Computed values

crystal  system  functional  remark  result
O interstitial in amorphous InGaZnO4 (cooling rate 270 K/ps)  at a site where it rests at charge 0 as a peroxide ion, with O bonded to Zn at 2.00 Å, In at 2.09 Å, and O bonded to In at 2.12 Å, Zn at 2.27 Å, Zn at 2.32 Å  HSE  a learned potential made the glass; not checked against measurements, and a related check on crystals missed; the RPA puts such levels lower in energy; one site in one model; includes a lasting rearrangement of the glass  transition level ε(0/2-) measured down from the CBM 1.11 eV
interstitial O2 in a-InGaZnO with In:Ga:Zn = 1:3:6  adjacent to a void, where the 0 charge state is a spin-triplet O2 molecule with one O coordinated to Zn at 2.32 Å and the other to no cation  DD-PBE0  a learned potential made the glass; not checked against measurements, and a related check on crystals missed; one site in one model  transition level ε(0/-) measured down from the CBM 1.65 eV
oxygen vacancy in amorphous indium–gallium oxide (In:Ga atomic ratio 2:1)  S8 (180-atom structural model)  DD-PBE0  a learned potential made the glass; not checked against measurements  (+2/0) charge transition level below the conduction band minimum, between the most stable site of each charge state -0.29 eV
oxygen interstitial (O_i) in a-In-Ga-Zn-O with In:Ga:Zn = 1:3:2  at a site where it rests at charge 0 as a peroxide ion, with O bonded to Ga at 1.88 Å, Zn at 2.08 Å, and O bonded to Ga at 1.84 Å  HSE06 (relaxed in HSE06)  a learned potential made the glass; not checked against measurements, and a related check on crystals missed; one site in one model  transition level ε(0/-) measured down from the CBM 1.11 eV; transition level ε(-/2-) measured down from the CBM 1.55 eV; transition level ε(0/2-) measured from the VBM 1.55 eV; transition level ε(0/-) measured from the VBM 1.77 eV; transition level ε(-/2-) measured from the VBM 1.33 eV
interstitial O in amorphous In-Ga-Zn oxide (In:Ga:Zn = 1:4:1)  at a site where it rests at charge 0 as a peroxide ion, with O bonded to Ga at 1.85 Å, and O bonded to Ga at 1.87 Å, Ga at 2.26 Å  r²SCAN  a learned potential made the glass; not checked against measurements, and a related check on crystals missed; the RPA puts such levels lower in energy; one site in one model; includes a lasting rearrangement of the glass  transition level ε(0/2-) measured down from the CBM 1.23 eV
interstitial H in amorphous In-Ga oxide (In:Ga = 3:1)  180-atom sample no. 5  r²SCAN  a learned potential made the glass; not checked against measurements; the RPA puts such levels lower in energy; the trap may ionise in a larger cell  (+1/-1) charge transition level below the conduction band minimum, between the most stable site of each charge state -1.04 eV
one N atom replacing one O atom in amorphous In-Ga oxide (In:Ga atomic ratio 1:1)  O site, first coordination shell in the undefected structure: 2 Ga (1.88, 1.93 Å) + 1 In (2.17 Å)  r²SCAN  a learned potential made the glass; not checked against measurements, and a related check on crystals missed; a single hole may be bound too weakly; one site in one model  transition level ε(+/0) measured down from the CBM 0.43 eV; transition level ε(0/-) measured down from the CBM 0.59 eV; transition level ε(+/0) measured from the VBM 1.37 eV; transition level ε(0/-) measured from the VBM 1.21 eV
interstitial H in amorphous In-Ga-Zn oxide (In:Ga:Zn = 3:2:1)  174-atom sample no. 1  HSE  a learned potential made the glass; not checked against measurements; the RPA puts such levels lower in energy  depth of the (+1/-1) level below the conduction band edge with each charge state at its most stable site and only the hydride counted at -1 -0.88 eV; (+1/-1) charge transition level below the conduction band minimum, between the most stable site of each charge state -0.51 eV
fluorine substituting for oxygen in amorphous indium gallium zinc oxide (In:Ga:Zn = 2:1:1)  O site with initial bond lengths O–Ga = 1.86 and 1.88 Å, O–Zn = 2.10 Å, O–In = 2.14 Å  HSE  a learned potential made the glass; not checked against measurements; one site in one model; in a larger cell the conduction band may take its electrons; includes a lasting rearrangement of the glass  transition level ε(+/-) measured down from the CBM -1.49 eV
F_O in a-Ga2O3  at an O site with original Ga–O bond lengths of 1.82, 1.91 and 1.95 Å  HSE  a learned potential made the glass; not checked against measurements; one site in one model; the ion has left its site, so it's more like an interstitial near a neutral vacancy  transition level ε(+/-) measured down from the CBM -0.34 eV
oxygen interstitial (O_i) in a-In-Ga-Zn-O with In:Ga:Zn = 1:1:2  site of a peroxide dumbbell at defect charge 0, one O lying 1.96 Å from Ga and 2.06 Å from Zn, its partner 1.88 Å from Ga and 1.93 Å from Zn  r²SCAN  a learned potential made the glass; not checked against measurements, and a related check on crystals missed; the RPA puts such levels lower in energy; one site in one model  transition level ε(0/2-) measured down from the CBM 1.21 eV
one N atom replacing one O atom in amorphous Ga-Zn oxide (Ga:Zn atomic ratio 1:5)  O site, d(O–Zn) = 1.90, 1.95, 1.99, 2.06 Å in the pristine structure  DD-PBE0  a learned potential made the glass; not checked against measurements, and a related check on crystals missed; one site in one model  transition level ε(+/-) measured down from the CBM 1.72 eV; transition level ε(+/-) measured from the VBM 1.87 eV
oxygen vacancy in amorphous indium–zinc oxide (In:Zn atomic ratio 1:2)  mean of the samples  HSE  a learned potential made the glass; not checked against measurements; the RPA puts such levels lower in energy; some of its traps are shallow in r2SCAN, and may ionise in a larger cell  (+2/0) charge transition level below the conduction band minimum, between the most stable site of each charge state -0.40 eV
fluorine substituting for oxygen in amorphous indium gallium zinc oxide (In:Ga:Zn = 2:3:1)  fourfold-coordinated O site, originally 1.86 Å from Ga, 2.05 Å from Zn, 2.10 and 2.30 Å from two In  HSE  a learned potential made the glass; not checked against measurements; one site in one model  transition level ε(+/-) measured down from the CBM -1.13 eV
one N atom replacing one O atom in amorphous In-Zn oxide (In:Zn atomic ratio 1:5)  O site, d(O–Zn) = 1.94, 1.94, 2.03, 2.14 Å in the pristine structure  HSE06 (relaxed in HSE06)  a learned potential made the glass; not checked against measurements, and a related check on crystals missed; the RPA puts such levels lower in energy; one site in one model  transition level ε(+/-) measured down from the CBM 0.66 eV
oxygen vacancy in amorphous indium–gallium–zinc oxide (In:Ga:Zn atomic ratio 3:1:2)  S5 (168-atom structural model)  HISS  a learned potential made the glass; not checked against measurements  (+2/0) charge transition level below the conduction band minimum, between the most stable site of each charge state 0.00 eV